HfK2Cl4Br2 (space group I4/m), keeping the Rb2HfCl4Br2 lattice by PBEsol → static dielectric constant 8.5
LuC3O6H3 (space group R3m) by r²SCAN → static dielectric constant 7.6
CdCaSi2N4 (space group I-4) by r²SCAN → static dielectric constant 12.5
YLiS2 (space group P-3m1) by SOGGA → static dielectric constant 19.1